Mg₂AsN₃ (Cmc2₁) by Boltzmann equation in r²SCAN => fraction of the phonon thermal conductivity carried by interband tunneling at 300 K (r2SCAN BTE) 0.62 %, κ_L,max/κ_L,min at 300 K (r2SCAN, BTE) 1.24, κ_lat along the lowest-conductivity axis (T = 300 K, r²SCAN) 39.6 W m⁻¹ K⁻¹, mean relative spectral width of the phonon modes at 300 K from Boltzmann transport theory at the r²SCAN level 0.62 %, mean κ_lat at T = 300 K obtained by solving the phonon Boltzmann equation with r2SCAN force constants 43.26 W m⁻¹ K⁻¹